Task: estimate the DFT (PBE) result for Mo_Fe (site 2 of 3) in Fe3Ni4 (R3m) (16.7% Mo doping).
Answer: lattice constant a 2.547 angstrom, lattice parameter c 43.61 angstrom, average nearest-neighbor distance at the 12-coordinate dopant site 2.625 angstrom and relative change in volume per atom 3.204 %

Q: What does DFT (PBE) give for niobium monophosphide (I41md)?
A: The lattice constant a is 3.344 angstrom, the lattice parameter c is 11.46 angstrom, the mass per unit volume is 6.422 g/cm^3, the mean nearest-neighbour (NN) spacing is 2.544 angstrom and the shortest interatomic distance is 2.544 angstrom.
Experiment gives it a = 3.34, c = 11.408 Å (β) and a density of 6.504 g/cm³ (X-ray).

Task: estimate the DFT (PBE) result for Pb_In in cubic indium digermanate (1 out of 8).
Answer: lattice constant a 9.919 angstrom, average nearest-neighbor distance at the 2-coordinate dopant site 2.288 angstrom and relative change in volume per atom 1.430 %

Task: estimate the DFT (PBEsol) result for Al substituting for Zn (site 5 of 6) in Zn6S4SeTe (P3m1) (4.17% Al).
Answer: lattice constant a 3.918 angstrom, lattice parameter c 19.11 angstrom, average nearest-neighbor distance at the 4-coordinate dopant site 2.349 angstrom and relative change in volume per atom 0.643 %

Task: estimate the DFT (PBEsol) result for vanadium substituting for Zr (site 3 of 3) in ZrSiC2 (P3m1) (16.7% V doping).
Answer: lattice constant a 3.267 angstrom, lattice parameter c 16.53 angstrom, average nearest-neighbor distance at the 4-coordinate dopant site 1.984 angstrom and relative change in volume per atom -3.118 %

Task: estimate the DFT-LDA result for Mg substituting for Al (next to 4 P) in Al4P3As (Amm2) (under -1.2% of biaxial strain in the (001) plane, 1 in 16).
Answer: lattice constant a 3.838 angstrom, unit-cell parameter b 7.675 angstrom, lattice parameter c 11.24 angstrom, average nearest-neighbor distance at the 4-coordinate dopant site 2.485 angstrom and relative change in volume per atom 1.107 %

Task: estimate the DFT (PBEsol) result for SiGe5N8 (R-3m).
Answer: lattice constant a 5.779 angstrom and lattice parameter c 14.13 angstrom

Q: What does DFT (PBEsol) give for Ti4C3N (R-3m)?
A: The lattice constant a is 3.022 angstrom, the lattice parameter c is 29.57 angstrom, the mass per unit volume is 5.145 g/cm^3, the mean nearest-neighbour (NN) spacing is 2.121 angstrom and the shortest interatomic distance is 2.107 angstrom.